{"formula": "SnGeSi2O8", "sg": "Pm", "xc": "LAK", "remark": "doubtful: it includes the strain energy of another functional's geometry", "ΔE_mix vs. Pmn21 SnSiO4 and Pmn21 GeSiO4 [meV per atom]": 16.50}